{"formula": "AuPb2Sn2", "sg": "Ccc2, orthorhombic", "case": "biaxially strained by +1% in the (001) plane", "xc": "rev-vdW-DF2", "N(E) within ~0.2 eV of EF [states/eV per atom]": 0.553, "strain-induced change in total energy [meV atom⁻¹]": 0.632, "mean in-plane stress σ∥ (positive = tensile) [GPa]": 0.402}
{"formula": "Mo2Ru5Co", "sg": "Amm2, orthorhombic", "case": "biaxially strained by -1% in the (010) plane", "xc": "MACE-MPA-0 (machine-learned potential)", "volume [Å³/atom]": 13.8}
{"formula": "Sr2TiNbO6", "sg": "P4/mmm", "case": "-1.5% biaxial strain in the (001) plane", "xc": "PBEsol", "lowest Γ-point phonon frequency excluding acoustic modes (imaginary reported as negative) [cm⁻¹]": -119.2}
{"formula": "Mo2Si5C7", "sg": "R3m, rhombohedral", "case": "biaxially strained by +2% in the (0001) plane", "xc": "GFN1-xTB (tight binding)", "N(E) within ~0.4 eV of EF [states/eV per atom]": 0.285}